We ran RPBE on the N-decorated Σ9 (114)[1$\bar{1}$0] symmetric tilt grain boundary in fcc Cu (areal solute density 0.92 atoms/nm²) (remark: the same calculation in r2SCAN missed its lab check; a lower structure may exist) and found that its segregation energy from its most stable site in bulk Cu (negative if bound) (most stable site) is -0.42 eV.